{"compound": "Ti2O", "space_group": "Cmcm", "method": "SCAN", "remark": "doubtful: it includes the strain energy of another functional's geometry", "formation energy [eV/atom]": -1.98}
{"compound": "AsCa2Cd2ClS2", "space_group": "Imm2, #44", "method": "r2SCAN", "formation energy [eV/atom]": -1.43}
{"compound": "BBeZn", "space_group": "F-43m, #216", "method": "RPA@r2SCAN", "formation energy [eV/atom]": 0.30}
{"compound": "Rh2Ti", "space_group": "P6_3/mmc, #194", "method": "HSE06", "formation energy [eV/atom]": -0.89}
{"compound": "TaVTi4Ga2", "space_group": "I4/mmm", "method": "r2SCAN", "formation energy [eV/atom]": -0.29}
{"compound": "Al3Rh2Ti", "space_group": "Pm, #6", "method": "PET-MAD-S 1.6 (machine-learned potential)", "formation energy [eV/atom]": -0.70}
{"compound": "BeBiSbSi", "space_group": "Cc, #9", "method": "PBEsol", "formation energy [eV/atom]": 0.21}
{"compound": "Ta2AlW6Ti3", "space_group": "Imm2", "method": "HSE06", "formation energy [eV/atom]": -0.02}
{"compound": "Au2ClCs2HRb2", "space_group": "P2/m, #10", "method": "PET-OMat-S (machine-learned potential)", "formation energy [eV/atom]": -0.70}
{"compound": "La3O12Ta2Y2", "space_group": "Cm, #8", "method": "SevenNet-l3i5 (machine-learned potential)", "formation energy [eV/atom]": -3.30}
{"compound": "H4PdRb2", "space_group": "P4_2/mnm, #136", "method": "MACE-MPA-0 (machine-learned potential)", "formation energy [eV/atom]": -0.35}
{"compound": "Hf2RhZn", "space_group": "P4/mmm", "method": "WC", "remark": "doubtful: it includes the strain energy of another functional's geometry", "formation energy [eV/atom]": -0.54}
{"compound": "SSe2Y2", "space_group": "R-3m, #166", "method": "LDA", "formation energy [eV/atom]": -1.97}
{"compound": "NiCu2Al", "space_group": "P4/mmm", "method": "PBEsol", "formation energy [eV/atom]": -0.30}
{"compound": "CrWPt10", "space_group": "I4/mmm", "method": "r2SCAN", "formation energy [eV/atom]": -0.15}
{"compound": "Bi2Ge2O5", "space_group": "P-3m1, #164", "method": "HSE06", "remark": "doubtful: it includes the strain energy of another functional's geometry", "formation energy [eV/atom]": -0.58}
{"compound": "Hf2S5SeSn", "space_group": "P3m1, #156", "method": "SevenNet-0+D3(BJ) (machine-learned potential)", "formation energy [eV/atom]": -1.25}
{"compound": "Nb5Ta3", "space_group": "P4/mmm, #123", "method": "r2SCAN+D3(BJ)+SOC", "formation energy [eV/atom]": 0.00}
{"compound": "Ba4Cu2AsP", "space_group": "P2/m", "method": "PET-MAD-S 1.6 (machine-learned potential)", "formation energy [eV/atom]": -0.63}
{"compound": "LaZr2CoIr", "space_group": "Cmcm", "method": "PBEsol", "formation energy [eV/atom]": -0.46}
{"compound": "Ag2CuZr", "space_group": "I-4m2, #119", "method": "r2SCAN-L", "formation energy [eV/atom]": 0.03}
{"compound": "Ag2AlInS2Se2", "space_group": "P1, #1", "method": "r2SCAN", "formation energy [eV/atom]": -0.70}
{"compound": "Ag3AuTi2", "space_group": "P4mm, #99", "method": "PET-OMat-S (machine-learned potential)", "formation energy [eV/atom]": -0.10}
{"compound": "CCa2Co2Ge2", "space_group": "C2/m, #12", "method": "LDA", "remark": "doubtful: it includes the strain energy of another functional's geometry", "formation energy [eV/atom]": -0.51}
{"compound": "Bi2CaMn2", "space_group": "P-3m1, #164", "method": "LDA", "remark": "not the ground state; doubtful: it includes the strain energy of another functional's geometry", "formation energy [eV/atom]": 0.36}
{"compound": "AgZn2Zr", "space_group": "P4/mmm, #123", "method": "r2SCAN", "formation energy [eV/atom]": -0.18}
{"compound": "AlCaMg", "space_group": "P-62m, #189", "method": "rev-vdW-DF2", "remark": "doubtful: it includes the strain energy of another functional's geometry", "formation energy [eV/atom]": -0.22}
{"compound": "TiPt2O6", "space_group": "P-31m", "method": "PBEsol", "formation energy [eV/atom]": -1.37}
{"compound": "Ca2IO6Sc", "space_group": "R3, #146", "method": "LAK", "remark": "doubtful: it includes the strain energy of another functional's geometry", "formation energy [eV/atom]": -2.45}
{"compound": "Al2As4Ba2Mg", "space_group": "C2/m, #12", "method": "r2SCAN", "formation energy [eV/atom]": -1.00}
{"compound": "Cd2CuGaSe4", "space_group": "I-42m, #121", "method": "r2SCAN", "formation energy [eV/atom]": -0.65}
{"compound": "V2GaC", "space_group": "R-3m", "method": "HSE06", "remark": "doubtful: it includes the strain energy of another functional's geometry", "formation energy [eV/atom]": -0.55}